Calculated properties

| Compound | System | Method | Remark | Reaction energy relative to the gas-phase molecule and the pristine glass (negative = exothermic) [eV] |
|---|---|---|---|---|
| non-crystalline SiOₓ of composition x = 1.5 (Si44O66 cell) | reaction Si-Si + HF → Si-F + H-Si of one molecule with one Si-Si bond, at one 2.37 Å bond picked for a low product, with the attacked Si bonded to 3 O and 1 Si, and the leaving Si to 2 O and 2 Si at angles of 99°, 109° and 117° to the bond | r²SCAN+rVV10 | this method missed its lab check on reaction energies; the glass is a bond-switching model | -1.96 |